Task: estimate the ωB97M-V//ωB97X-D3(BJ) result for the gas-phase reaction HfCl4 + Si(OH)(CH3)(OSiH3)2 → Hf(OSi(CH3)(OSiH3)2)Cl3 + HCl (second reactant: a molecular model of a silanol beside a methyl; surface modeled: a low-k organosilicate) (remark: another of the model's groups binds in the highest saddle, which may lie too low).
Answer: κ$_{Eck}$ at 100 °C for the highest-lying TS 1, κ$_{Eck}$ at 200 °C for the highest-lying TS 1, κ$_{Eck}$ at 300 °C for the highest-lying TS 1 and κ$_{Eck}$ at 400 °C for the highest-lying TS 1

Task: estimate the scalar-relativistic LDA result for an isolated pair of neutral Sr and Te atoms (lowest electronic state found, relative to the separate atoms) (remark: not checked against measurements).
Answer: V(r = 2.2 Å) -0.539 eV, V(r = 2.4 Å) -2.569 eV and V(r = 2.6 Å) -3.373 eV

Q: What does rev-vdW-DF2 give for Ru(hfac)2(CO)2 adsorbed on Ru(0001) (hfac: hexafluoroacetylacetonate) (remark: this method missed its lab check on binding energies)?
A: The Gibbs adsorption energy within the harmonic approximation at 200 °C and 10 Pa is -1.75 eV, the Gibbs adsorption energy within the harmonic approximation at 300 °C and 10 Pa is -1.40 eV and the Gibbs adsorption energy within the harmonic approximation at 400 °C and 10 Pa is -1.05 eV.

Task: estimate the r2SCAN+rVV10 result for BCl3 adsorbed on α-cristobalite SiO2(101) with 2.4 OSiMe3 and 2.4 OH per nm² (coverage 0.61 per nm², reacted: split into BCH3Cl2 (with CH3 from the surface, unbound) and Cl (on Si), 1 B-Cl bond opened) (remark: not checked against measurements; one of several forms of this termination; other products may be lower).
Answer: reactive adsorption energy from the gas (negative if exothermic) -0.99 eV

Q: What does HSE give for a vacancy of In in InGaZnO4 (P2/m) (Ga and Zn ordered in rows, charge 0, spin 1/2, on the In site with 6 O at a mean 2.19 Å, about C1 symmetry, nucleus: O with 1 O at 1.31 Å and 1 In at 2.41 Å, part of the defect and with the most spin) (remark: the state is in doubt)?
A: The isotropic hyperfine interaction with the oxygen-17 nucleus is -49.3 MHz, the b(¹⁷O) in A∥ = a + 2b is -87.5 MHz, the integrated spin magnetization in the atom's Voronoi volume is 0.499 electrons, the s-orbital spin population in the atom's PAW sphere is 0.009 electrons and the l = 1 component of the spin population in the atom's PAW sphere is 0.415 electrons.

Task: estimate the optB88-vdW//rev-vdW-DF2 result for cyclo[CCHCHCHCH] adsorbate on the Si-terminated IrSi(011) facet (axes b < a < c) (remark: the same calculation in rev-vdW-DF2 missed its lab check).
Answer: ΔE$_{form}$ (ref. CH$_4$(g) and H$_2$(g)) 5.65 eV

Q: What does scalar-relativistic PBE0 give for a free pair of neutral argon and xenon atoms (lowest-lying state found, central collision (b = 0), energy in the centre-of-mass frame) (remark: the same calculation in r2SCAN missed its lab check on noble gases' repulsion below 80 eV)?
A: The minimum approach distance at an energy of 1 eV is 2.705 Å, the minimum approach distance at an energy of 3 eV is 2.359 Å, the minimum approach distance at an energy of 10 eV is 1.953 Å, the minimum approach distance at an energy of 30 eV is 1.562 Å, the minimum approach distance at an energy of 100 eV is 1.185 Å and the minimum approach distance at an energy of 300 eV is 0.872 Å.

Q: What does r2SCAN-D4/SMD//B3LYP-D4 give for Si–N bond cleavage in Si(NH$_2$)$_3$-NHSiH$_3$ (silicon nitride cluster model) via acid hydrolysis with aqueous H$_3$O⁺ (microsolvated by 3 extra waters, 1 mol/L etchant, associative route) (remark: this method missed its lab check; probably overstates the barrier, as another protonated group would leave first; another path, with a much lower barrier, may be taken instead; ωB97M-V's Si-N barriers are far below those from measured etch rates)?
A: The Δ‡G at 25 °C (greatest increase from the reactants or any preceding local minimum) is 54.8 kJ/mol and the log₁₀(k$_{TST}$/s⁻¹) per bond (25 °C, [etchant] = 1 M) is 3.2.

Q: What does ωB97M-V/SMD//B3LYP-D4 give for the attack of F⁻(aq) that cleaves the In–O linkage in In(OH)$_2$(H$_2$O)–OSi(OH)$_3$ (a molecular model of indium silicate) (1 M etchant, 3 more waters treated explicitly, bond from the metal to the incoming group forms first) (remark: this method missed its lab check; includes the metal's uptake of water; the metal may hold too few waters; forms with a further bridge, which can be much lower, were left out)?
A: The Gibbs free energy of the product complex relative to the separated reactants at 25 °C is -11.4 kJ/mol.

Q: What does r2SCAN+rVV10 give for bis(ethylcyclopentadienyl)ruthenium adsorbed on a full inhibitor layer of acetylacetone (enol) (bound by Hacac + OH* → C5H7O2* + H2O; 2.8 per nm²) on Cu$_2$O(100) model of the Cu native oxide, with 5.6 bridging OH sites per nm² (cell footprint 1.43 nm²)?
A: The d(C_mol···H_inh), shortest is 2.48 Å, the height of the precursor's Ru relative to the undisturbed layer's topmost non-H atom is 2.7 Å and the Q$_{Bader}$(adsorbate) is 0.01 e.

Q: What does transition-state theory on optB88-vdW//r2SCAN+rVV10 give for the reaction AlEt3 → AlEt2* + Et* (AlEt3 = triethylaluminium) on bare Mo(110) (1.12 nm² cell, gas at 10 Pa) (remark: r2SCAN+rVV10 missed its lab check on sticking probabilities)?
A: The log10(net TOF / s⁻¹) at 150 °C, without competing reactions is 4.3, the log10(net TOF / s⁻¹) at 250 °C, without competing reactions is 4.0, the log10(net TOF / s⁻¹) at 350 °C, without competing reactions is 3.6 and the log10(net TOF / s⁻¹) at 450 °C, without competing reactions is 2.9.

Task: estimate the HISS result for a platinum substitutional on silicon (Pt$_{\mathrm{Si}}$) in 4H-silicon carbide (at a hexagonal (h) Si lattice site, total spin moment 0 μB in the +2 charge state and 1 μB in the +1 charge state) (remark: such values missed their lab check).
Answer: vertical emission energy for recombination of a conduction band electron with the defect in charge state +2 2.62 eV, vertical photoionization energy for electron emission from charge state +1 3.27 eV, vertical emission energy for radiative hole capture at charge state +1 0.41 eV and vertical hole photoionization energy of the defect in charge state +2 1.06 eV

Q: What does HSE give for an N vacancy with added F near the Si$_3$N$_4$/Si(001) interface (0.1 Å from interface 1 on the Si side) (remark: one site in one model)?
A: The net magnetic moment (spin only) in charge state 0 is 0.00 μ_B, the minimum bond length at the F atom (F–Si bond), charge state 0 is 1.629 Å and the intrinsic atomic orbital (IAO) partial charge of F in charge state 0 is -0.53 e.

Q: What does r2SCAN on r2SCAN+rVV10 geometries give for a vacancy on the O sublattice at the 180° ferroelectric domain wall on (010) in polar orthorhombic (Pca2₁) ZrO$_2$ (wall without tetragonal-mode reversal or polar-layer shift, moving with O kept inside its metal tetrahedron, one q = 0 defect per 54 Å² of wall, located at (0.25, 0.75, 0.25) in the non-polar parent cell, 3-fold O site) (remark: not checked against measurements)?
A: The easier-direction activation barrier for a domain-wall step across the defect is 0.014 eV, the activation energy for the domain wall to step through the defect (harder direction) is 0.136 eV, the overall migration barrier of the domain wall past the defect in the easier direction is 0.242 eV, the highest overall energy barrier for domain-wall motion past the defect in the harder direction is 0.243 eV and the activation energy for motion of an equal area of pristine domain wall is 0.056 eV.

Q: What does r2SCAN+rVV10 give for the etch step (*Si)2GeCl2 + Cl(g) → (*Si)GeCl3 + *Si• (Cl• breaking the Ge-Si back bond, from the Ge side; once the site has reacted with 1 Cl2; Ge in place of the reacting Si atom) on Si(100)-(2×1):Cl with one Cl on each dimer atom (simulation cell with a 1.18 nm² cross-section parallel to the surface) (remark: includes the strain of a crowded layer)?
A: The bond length of the newly formed Ge–Cl bond in the product state is 2.16 Å.

Q: What does GGA-PBEsol give for randomly placed B atoms on Si sites in tungsten disilicide (I4/mmm, No. 139) (c = 12.2/100 per lattice site, or 18% relative to Si sites only)?
A: The ρ is 10.2 g cm⁻³ and the volume dilatation referred to a perfect lattice of as many sites (uncertain by no less than 0.5 percentage points) is -4.9 %.

Task: estimate the harmonic transition-state theory on RPBE//rev-vdW-DF2 result for the reaction cyclo[CH2CH2CHCHCH]* → CpH* + H* on Si-terminated C49-TiSi2(021) (axes a < c < b).
Answer: log₁₀ of the forward rate constant k$_f$ (s⁻¹) at 200 °C 4.5, log₁₀ of the forward rate constant k$_f$ (s⁻¹) at 300 °C 6.0, log₁₀ of the forward rate constant k$_f$ (s⁻¹) at 400 °C 7.1 and log10 of the reverse rate constant in s⁻¹ at 300 °C, per site at unit coverages 7.0

Q: What does HSE give for Y-Ta co-doped m-Hf$_{0.5}$Zr$_{0.5}$O$_2$ (P21/c), 3.12 cat% Y and 3.12 cat% Ta (cell and ions relaxed to zero stress, single Hf$_{15}$Zr$_{15}$YTaO$_{64}$ SQS cell)?
A: The average low-frequency dielectric constant at constant strain is 18.3, the smallest principal component of the clamped static dielectric tensor is 15.4, the intermediate principal static dielectric constant (strain-clamped) is 18.9 and the largest principal static dielectric constant at fixed strain is 20.7.

Task: estimate the r²SCAN result for heavily doped Ge (Fd-3m) with Ga substituting for 1.56% of the host atoms (6.8×10²⁰ cm⁻³) (periodic neutral impurities, r2SCAN lattice of the undoped host, spin-orbit coupling neglected, conduction band minimum taken at the L point) (remark: not checked against measurements).
Answer: Fermi energy below the valence band edge for jellium doping of the pure host to the same hole density 0.327 eV

Q: What does PBE0-D3(BJ)/SMD//B3LYP-D4 give for the aqueous cleavage of the Si-Si bond of Si(SiH3)(NH2)(OH)-SiH3 (a cluster model of silicon with nitrogen) by water (in neat water with 3 additional explicit waters, associative route) (remark: this method missed its lab check)?
A: The ΔG$_{RC}$ relative to isolated reactants (T = 25 °C) is 7.8 kJ/mol, the ΔG$_{TS1}$ vs. isolated reactants (Si–O bond making plus 2 H transfers, T = 25 °C) is 63.8 kJ/mol, the G(adduct intermediate) − G(separated reactants) at 25 °C is 3.4 kJ/mol, the G$_{rel}$(TS2) for Si-Si scission and H transfer (T = 25 °C, isolated reactants = 0) is 48.2 kJ/mol and the Gibbs free energy of the product complex relative to the separated reactants at 25 °C is -86.8 kJ/mol.

Q: What does r²SCAN give for a (100)-oriented surface of carbon (Fd$\bar{3}$m, No. 227) (reconstructed surface, 2.52 × 5.03 Å in-plane cell, 19.6 Å slab cut between planes separated by 0.89 Å, carbon site 1.48 Å deeper than the outermost atom)?
A: The QTAIM atomic charge is 0.01 e and the shortest C-C interatomic distance is 1.571 Å.

Q: What does PBEsol ΔSCF on r2SCAN+rVV10 geometries give for a surface Co atom (bonded to 9 Co, and to N of the adsorbate; 0.2 Å above the adsorbate-free surface's top heavy atom; one of 2 alike) beside the adsorbed product of the step SiMe3* → SiMe2* + Me* (earlier: SiMe3(NMe2) dissociates at its bond to NMe2) on clean Co(0001) (surface coverage 1.19 nm⁻²) (remark: its lab check passed, but had no case like this; its calibration, in a metal, may not carry over; the product may have lower forms; about the mean of a spin-split line)?
A: The BE(Co 2p3/2) relative to the Fermi edge with single-line experimental calibration is 778.24 eV.

Task: estimate the r2SCAN-D4//ωB97X-D3(BJ) result for the gas-phase dissociative ionization e⁻ + Pd(acac)2 → Pd(acac)⁺ + acac + 2 e⁻ (acac: acetylacetonato) (remark: not checked against measurements).
Answer: thermochemical threshold at 0 K 11.03 eV

Task: estimate the rev-vdW-DF2 result for a stack of two identically oriented 1H-MoSe$_2$ monolayers with no lateral offset (compressive normal stress of 4 GPa across the layers, letters run bottom to top, capital letters denote anions) (remark: not checked against measurements; sensitive to the choice of valence shells).
Answer: generalized stacking fault energy (enthalpy) relative to AbA BcB 217.95 meV per unit cell and interlayer gap Δz between the interfacial atomic planes 3.410 Å

Q: What does PBEsol on r2SCAN+rVV10 geometries give for a vacancy on the O sublattice at the 180° ferroelectric domain wall on (110) in polar orthorhombic (Pca2₁) Hf$_{0.5}$Zr$_{0.5}$O$_2$ (with the tetragonal pattern reversed and the polar layers in register, cations ordered in planes that alternate along c, charge +2, defect at (0.25, 0.25, 0.25) of the non-polar parent's cell, 4-fold O site, one defect per 74 Å² of wall) (remark: not checked against measurements; uncorrected for its images' field, which can attract the wall)?
A: The defect–domain-wall binding energy (positive = attractive) is 0.012 eV and the magnitude of the defect energy difference between the two domains is 0.148 eV.

Q: What does r2SCAN+rVV10//rev-vdW-DF2 give for Si-terminated Mo$_5$Si$_3$(110) with an adlayer of CH (1.01 nm² of surface per periodic cell) (remark: not checked against measurements; the surface itself rearranges)?
A: The adsorbate formation energy averaged over the layer, 13.9 nm⁻², with chemical potentials set by CH$_4$(g) and H$_2$(g) is 1.87 eV and the adsorbate formation energy averaged over the layer, 14.9 nm⁻², with chemical potentials set by CH$_4$(g) and H$_2$(g) is 1.93 eV.

Task: estimate the r2SCAN+rVV10 result for the reaction Hf(NMe2)4 → Hf(NMe2)3* + NMe2* (Hf(NMe2)4 = tetrakis(dimethylamido)hafnium) at a full inhibitor layer of methoxytrimethylsilane (bound by SiMe3(OMe) → SiC4H11O* + ½ H2; 2.7 per nm²) on clean W(110) (cell footprint 1.48 nm²) (remark: not checked against measurements; the inhibitors move aside, over an unknown barrier).
Answer: apparent barrier (transition state vs. separated reactants) 1.41 eV, activation barrier from the adsorbed state 2.08 eV, shift of the transition-state energy by the inhibitor, inhibited less uninhibited surface, each at its best site 5.00 eV and E(adsorbed products) − E(separated reactants) 0.18 eV

Task: estimate the r2SCAN-D4/SMD//B3LYP-D4 result for the aqueous cleavage of the Si-O bond of Si(OH)3-OAl(OH)2(H2O) (a cluster model of a silicate of Al) by HF (3 further explicit waters, etchant at 1 mol/L, associative path) (remark: this method missed its lab check; includes the metal's uptake of water; the metal may hold too few waters; forms with a further bridge, which can be much lower, were left out).
Answer: free energy of TS4 (2 hydrogen transfers) relative to the isolated reactants at 25 °C 10.9 kJ/mol, ΔG(separated reactants → adduct Int4) at 25 °C 0.4 kJ/mol, Gibbs energy change from the separated reactants to the fifth transition state (Si–O bond rupture) at 25 °C 6.3 kJ/mol and Gibbs free energy of the product complex relative to the separated reactants at 25 °C -19.6 kJ/mol

Q: What does ωB97M-V//ωB97X-D3(BJ) give for the gas-phase dissociative electron attachment e⁻ + YMe2(OH) → YMe2 + OH⁻ (remark: not checked against measurements)?
A: The thermochemical threshold at 0 K is 3.80 eV.

Q: What does ωB97M-V//ωB97X-D3(BJ) give for the gas-phase dissociative ionization e⁻ + Re(NH2) → Re + NH2⁺ + 2 e⁻ (remark: not checked against measurements)?
A: The thermochemical threshold at 0 K is 13.75 eV.

Q: What does transition-state theory with Eckart tunneling on ωB97M-V//ωB97X-D3(BJ) give for the SiCl$_3$ + OH abstraction channel of the gas-phase O + SiHCl$_3$ reaction?
A: The log10(k$_∞$/cm³ molecule⁻¹ s⁻¹) at 100 °C is -12.4, the log10(k$_∞$/cm³ molecule⁻¹ s⁻¹) at 200 °C is -12.2, the log10(k$_∞$/cm³ molecule⁻¹ s⁻¹) at 300 °C is -12.0 and the log10(k$_∞$/cm³ molecule⁻¹ s⁻¹) at 400 °C is -11.9.

Q: What does r2SCAN+rVV10 give for Sc-doped tetragonal (P42/nmc) HfO$_2$ with Sc on 18.8% of cation sites and compensating vacancies on 4.69% of O sites (cell and ions relaxed to zero stress, single Hf$_{26}$Sc$_6$O$_{61}$ SQS cell) (remark: this method missed its lab check; the polar phase is strongly distorted; a more distorted form of the stress-free polar phase is lower; the tetragonal cell is distorted, and is tetragonal only on average; nearer to cubic than to tetragonal)?
A: The energy difference from the polar Pca2_1 phase, E − E(Pca2_1) is -36.9 meV per formula unit.